DFT results

| Formula | Space group | Theory | Formation energy [eV/atom] |
|---|---|---|---|
| TmDyFe6 | No. 194 | DFT-PBE | 0.17 |
| In4AlN5 | No. 160 | optB88-vdW | -0.40 |
| AlHfN2F | No. 187 | PET-MAD-S 1.6 (machine-learned potential) | -1.82 |
| In6NP3Sb2 | No. 156 | DFT (r2SCAN) | -0.11 |